Simulation summary

We ran r²SCAN+rVV10 on a (011)-oriented tin hexaselenohypodiphosphate surface (space group P2_1/c, monoclinic) (outermost layer Se, subsurface Sn, from the bulk band edges) and found that its ionization potential is 5.52 eV.